Within DFT (LDA), MoPAs (Cmc2₁) (-2.25% (001) biaxial strain) is found to have an average volume per atom of 15 Å3/atom. In2Ga3As4Sb (Cm) was studied in SOGGA, where its average volume per atom equals 26 Å3/atom. Within PET-MAD-S 1.6+D3(BJ) (machine-learned potential), CuC2NH2I (P-1) is found to have a ΔHf of -0.1 eV/atom. Within DFT (PBEsol), BaSiClF₅ (I4mm) is found to have a ⟨ε∞⟩ of 2.029, a mean long-wavelength refractive index of 1.425 and a birefringence (ne − no) of 0.076.